DFT results

K2VCl3F (Immm), magnetic moments reversed on every other (001) plane
functional: r²SCAN
largest on-site spin moment: 2.655 μB
energy relative to the solution obtained from ferromagnetic initial spins: 0.20 meV per V atom

NiRe2O8 (P-3), 120° magnetic spiral
functional: HSE
largest on-site spin moment: 1.745 μB
total energy relative to the ferromagnetically initialised calculation: -0.423 meV per Ni atom

HoSb2O4I (P4/mmm)
functional: DD-PBE0
largest on-site spin moment: 3.897 μB

ScHfCoZn (P4mm), magnetic moments reversed on every other (001) plane
functional: GGA-PBEsol
remark: doubtful
largest on-site spin moment: 0.275 μB

Ca2VO4 (Pbam), ferromagnetic configuration
functional: r2SCAN+SOC
largest on-site spin moment: 1.010 μB
largest absolute orbital contribution to an atom's magnetic moment: 0.014 μB

CsInVCl6 (P312), 90° magnetic spiral
functional: GGA-PBEsol
largest on-site spin moment: 2.458 μB
energy with respect to the calculation started from parallel spins: -0.258 meV per V atom

Mg2HgMnTe4 (P3m1)
functional: r²SCAN
remark: not the ground state
largest on-site spin moment: 4.453 μB
median ħω of optical transitions: 4.833 eV

Rb2MgMnF6 (Fm-3m), spins ferromagnetic
functional: r²SCAN
largest on-site spin moment: 4.617 μB

TaMnRhPt (Pmmm), ↑↑↓ spin order
functional: LDA
largest on-site spin moment: 2.058 μB

MgCr2Cl6 (C2/m)
functional: r2SCAN+rVV10
largest on-site spin moment: 3.581 μB

FrCrF6 (R-3m), magnetic moments reversed on every other (10-10) plane
functional: HSE
largest on-site spin moment: 1.029 μB

TaMnIr2 (P4/mmm), spins up-up-down
functional: r²SCAN
largest on-site spin moment: 3.455 μB